Simulation summary

At the DFT-r2SCAN level, spinel Y2CdTe4 [Fd-3m] shows a density of 5.32 g/cm³, an E_hull (compound itself excluded from the hull) of 17 meV/atom and an E_coh of 3.99 eV atom⁻¹. At the PBE level, TiC on a 2.6 nm/0.4 nm HfO2/SiO2 gate dielectric (2 N in the O plane) shows a V_T of -0.377 V, a log₁₀ of the leakage current density through the gate stack of -2.55 A/cm², an effective work function (EWF) of 3.82 eV and an interface separation work (W_sep) of 6.01 J m-2. At the DFT-PBE level, the dimer configuration with sulfur bridging H–Si on the left and Si(O)–OH on the right shows an E_strain + E_steric of 0.75 eV per dimer. According to r2SCAN+rVV10, AcSBr [P63mc] has a magnetic moment of 0.00 μB per atom.